First-principles data

Q: What does HSE06 give for ordered CaY2Hf0.5Ti0.5P4 (space group #12) (remark: doubtful: it includes the strain energy of another functional's geometry)?
A: The energy of mixing from CaY2HfP4 and CaY2TiP4 in the P2/m structure is 2.278 meV/atom.